An O atom (bonded to 4 In; 3.96 Å from the defect) at an O vacancy (charge 0; the missing O was bonded to 3 In; nearest metals In at 1.6 Å, In at 2.0 Å, In at 2.4 Å, Zn at 3.1 Å and In at 3.5 Å) in amorphous In-Zn oxide (In:Zn = 2:1) was studied in HSE06 on r2SCAN geometries (remark: such values missed their lab check; a learned potential made the glass), where its C_Q (e²qQ/h) of ¹⁷O equals -2.69 MHz.
An O atom (bonded to 1 In, 1 Ga and 1 Zn at 1.84 to 2.04 Å) in a-InGaZnO (In:Ga:Zn = 1:4:1) (melt-quench model no. 4, without defects) was studied in r2SCAN with semicore states (remark: such values missed their lab check; a learned potential made the glass), where its C_Q (e²qQ/h) of ¹⁷O equals 5.69 MHz.